Simulation summary

C18H4I4N4S4 [#2], at p = 4 GPa | LDA (remark: doubtful) | electron effective mass: 0.77 electron masses
COTe [#160], +2% axial strain along [11-20] at fixed cross-section | optB88-vdW (remark: doubtful) | electron effective mass: 1.04 electron masses